{"formula": "hexagonal Ti5Si3", "sg": "P63/mcm", "case": "chlorine hopping between interstitial positions, parallel to [001], where diffusion is fastest, HCl and H2 partial pressures of 1 bar each, dilute-solution approximation, ignoring compound formation", "xc": "PBEsol + harmonic transition-state theory on rescaled r2SCAN geometries and vibrations", "remark": "not checked against measurements; one saddle of the network is mostly a move of host atoms, with an assumed prefactor; beyond the dilute limit, so only a formal value", "log₁₀[Φ/(atoms m⁻¹ s⁻¹)] at 100 °C": -9.3, "log₁₀[Φ/(atoms m⁻¹ s⁻¹)] at 400 °C": 2.1, "log₁₀[Φ/(atoms m⁻¹ s⁻¹)] at 800 °C": 7.5}
{"formula": "GaN", "case": "scandium incorporated on the gallium sublattice neighboring calcium incorporated on the gallium sublattice (Sc(Ga)–Ca(Ga)), charge 0, spin 1/2, about C1 symmetry, nucleus: Ga with 4 N at 1.92 to 1.96 Å, 1.96 Å from the atom with the most spin, the lower in isotropic coupling's size of 2 such", "xc": "HSE06", "remark": "the isotropic part lacks core polarization", "Fermi contact term for ⁶⁹Ga [MHz]": -95.4, "Ga-69 dipolar hyperfine constant A_dip (A∥ = A_iso + 2A_dip) [MHz]": 1.29}
{"formula": "amorphous mixed oxide of indium, gallium and zinc in the atomic proportions 1:1:2", "case": "Zn atom (with a share of the trapped electrons; neighbours O at 1.97, 2.03 and 2.08 Å; nearest metal Zn at 2.42 Å; 1.64 Å from the defect) at an O vacancy with one H 2.4 Å away (charge -1; as H on metal; the missing O was bonded to 1 In, 1 Ga and 2 Zn; the metals nearest to the vacant site are Zn at 1.5 Å, Zn at 1.6 Å, In at 2.0 Å, Ga at 3.0 Å and Ga at 3.6 Å)", "xc": "LAK on r2SCAN geometries", "remark": "such values missed their lab check; a learned potential made the glass; it may ionize in a larger cell; metals trap two of the electrons, and in HSE06 such forms are almost never as stable as charge +1; includes a lasting rearrangement of the glass", "electric quadrupole interaction constant C_Q(⁶⁷Zn) [MHz]": -12.4, "quadrupole asymmetry parameter η": 0.82}
{"formula": "hexagonal BN", "case": "boron vacancy neighboring carbon incorporated on the nitrogen sublattice (V(B)–C(N)), at the measured lattice, charge -1, spin 1/2, about C1 symmetry, nucleus: B with 2 N at 1.40 to 1.45 Å and 1 C at 1.56 Å, 1.56 Å from the atom with the most spin", "xc": "HSE06", "remark": "a lower, rearranged state exists", "CQ(¹¹B) [MHz]": 3.99, "η": 0.19, "Voronoi spin population of the atom [electrons]": 0.070, "atomic s spin population ρs (PAW sphere) [electrons]": -0.002, "PAW-sphere p spin population of the atom [electrons]": 0.023}
{"formula": "Ge(110), with one H on each top Ge atom", "case": "etch step (*Ge)Ge(OH)3 + H2O(g) → *GeH + Ge(OH)4(g) (H2O breaking the last Ge-Ge back bond; once the site has reacted with 2 H2O), 1.36 nm² cell", "xc": "r2SCAN+rVV10", "remark": "its k-points omit Γ, so the gap may be too wide", "energy of the highest occupied state of the initial slab, referenced to vacuum [eV]": -4.88, "lowest unoccupied level of the slab relative to the vacuum level before reaction [eV]": -3.16}
{"formula": "clean wurtzite ZnO(10-10) slab", "case": "ordered monolayer of the carboxylic acid C13H10O2 (R-COOH → RCOO* + H*, R = biphenyl-4-yl, H* on a surface anion), surface density 3.98 molecules per nm², 2 in each cell", "xc": "BEEF-vdW on rev-vdW-DF2 geometries", "remark": "this kind of calculation missed its lab check; such changes were mostly too negative", "change in work function after coating, taken as the vacuum-level step with band bending neglected [eV]": -1.17}
{"formula": "niobium solute at the Σ11[1-10](113) symmetrical tilt grain boundary in face-centered cubic iridium", "case": "solute swapped for an Ir atom 2.3 Å from the plane of the boundary, one per 0.86 nm² of boundary area", "xc": "r2SCAN", "remark": "this method missed its lab check", "segregation energy from substitutional solution in bulk iridium (negative when the solute is bound) [eV]": -0.05}
{"formula": "a-SiO2 (4.1 OH/nm²)", "case": "band of the Ru-C stretch of CH bonded to two C and Ru (the higher in wavenumber of 2 such; 2 modes per cell) at the reacting site before the step O-H* + O-Ru(EtCp)* → (O)2Ru* + EtCpH (earlier: Ru(EtCp)(dmpd) binds at O-H and loses dmpd as Hdmpd; dmpd = 2,4-dimethylpentadienyl), supercell cross-section 1.5 nm²", "xc": "rev-vdW-DF2", "remark": "such values missed their lab check in r2SCAN+rVV10; one small patch, and a learned potential made the glass; less sure, as it couples to atoms that were held", "intensity-weighted harmonic frequency ΣI_iω_i/ΣI_i [1/cm]": 483}
{"formula": "tetragonal ZrSiO4", "sg": "I41/amd", "case": "fluorine incorporated on the oxygen sublattice (F(O)), charge 0, spin 1/2, about Cs symmetry, nucleus: Si with 4 O at 1.62 to 1.63 Å, 3.54 Å from the atom with the most spin", "xc": "HSE06", "remark": "this charge is never the stable one", "Voronoi spin population of the atom [electrons]": 0.002, "atomic s spin population ρs (PAW sphere) [electrons]": 0.001, "PAW-sphere p spin population of the atom [electrons]": 0.001}
{"formula": "Si(OEt)4 adsorbed on fluorinated anatase TiO2(101), with 5.2 terminal F and 5.2 bridging F per nm²", "case": "adsorbed as the whole molecule, 0.86 per square nanometre", "xc": "HSE06-D3//r2SCAN+rVV10", "remark": "not checked against measurements; the gap nearly closes, so it's sensitive to the cell and method", "adsorption energy (negative if bound) [eV]": -0.75}
{"formula": "rutile TiO2 with 1 Dy for Ti and 1 Ta for Ti in 16 formula units", "case": "lowest arrangement found, stress-free, space group Cm, the ideal rutile cell's axes a ≤ b, single domain at 0 K and fixed strain", "xc": "r2SCAN+rVV10 with PBEsol's Born charges and ε∞", "remark": "this method missed its lab check; the rutile cell can't hold a distortion that may lower it; functionals disagree on how polar it is; the cell is polar, so this may be a frozen ferroelectric's response; undoped rutile TiO2 comes out much too soft", "b-axis relative permittivity between −1 and +1 MV/cm": 238, "P_ind along b (E = 1 MV/cm, stiffer sense) [μC/cm²]": 19.75, "b-axis energy storage density (ESD) at 1 MV/cm in the stiffer sense [J/cm³]": 7.96, "b-axis polarization induced by a 1 MV/cm field of the softer polarity [μC/cm²]": 22.27, "stored energy density U under an electric field of 1 MV/cm in the more polarizable sense along b [J/cm³]": 9.00}
{"formula": "bare Mo(110)", "case": "Cl atom (bonded to 3 Mo of the surface) of the adsorbed product of the step TaCl5 → TaCl4* + Cl*, coverage 0.89 per nm²", "xc": "RPBE ΔSCF on r2SCAN+rVV10 geometries", "remark": "not checked against measurements; the product may have lower forms", "ΔEB(Cl 2p3/2) + Φ(adsorbate-free surface), relative to the average over 5 Cl bonded to Ta in gaseous TaCl5 [eV]": -2.08}